Calculated properties

Crystal & Case & Theory & Intensity-weighted ⟨ν̃_harm⟩ [1/cm] \\
\hline
otherwise H-saturated Ge(110) surface & band of the bend of GeH bonded to three Ge (2 modes per cell) at the reacting site before the step AsH3(g) → AsH2* + H* (at two bonded surface atoms (bare Ge and bare Ge)), 1.4 nm² supercell & DFT-PBEsol & 545 \\